monoclinic hafnium zirconium sulfide (Hf<sub>2</sub>ZrS<sub>6</sub>) (Cm, No. 8), ε_[100] = +2%, uniaxial | SOGGA | E(ε) − E(0) 2.513 meV per atom | uniaxial stress (+ tensile, − compressive) 1.927 GPa
CaBiSbTiO6 (R3) | MACE-MPA-0 (machine-learned potential) | average volume per atom 15.2 Å³/atom